Ni2Ag2Cu2Al9 in P3m1 was studied in DFT (r2SCAN), where its density of states within about 0.4 eV of the Fermi level equals 0.221 states/eV per atom.
Within DFT (LDA), Mg$_{3}$Au in P6$_{3}$cm, #185 is found to have a density of states within about 0.4 eV of the Fermi level of 0.304 states/eV per atom.
Within DFT (r2SCAN), Li substituting for Cu (site 2 of 3) in AuCu2Sn in Amm2 (12.5% Li) is found to have a density of states within about 0.4 eV of the Fermi level of 0.275 states/eV per atom.
Within SOGGA, Cd$_\text{In}$ in Mg$_{2}$Y$_{3}$In in P-3m1, #164 (with 25% cadmium) is found to have a density of states within about 0.4 eV of the Fermi level of 0.909 states/eV per atom.